- bare (111)-oriented nickel surface, surface Ni atom (bonded to H and 9 Ni, and to S of the adsorbate; 0.1 Å above the adsorbate-free surface's top heavy atom) beside reacted EtSH (split into C2H5S (on Ni) and H (on Ni)), 1.20 nm⁻² coverage: r2SCAN+rVV10 (remark: other products may be lower) d(Ni–H) 1.67 Å, length of the shortest nickel–nickel bond 2.43 Å, largest bond length d(Ni–Ni) 2.57 Å, length of the Ni-S bond to the adsorbed species 2.14 Å